Calculated properties

3C-SiC (F-43m), Mn on Si's site, neutral, 3 unpaired electrons, 1e20 defects/cm³ by r²SCAN + T-matrix and Boltzmann transport (remark: this method missed its lab check; leaves out scattering by the defect's spin or reorientation; rough, as its electronic state depends on the k-points; rough, as an atom is too loosely held to be harmonic; sensitive to a small gap between the defect's levels) -> κ$_{lat}$ at 300 K with boundary scattering (L = 20 nm) 27.4 W/m·K, κ$_{lat}$ at 300 K with boundary scattering (L = 100 nm) 53.0 W/m·K, κ$_{lat}$ at 300 K with boundary scattering (L = 1000 nm) 70.4 W/m·K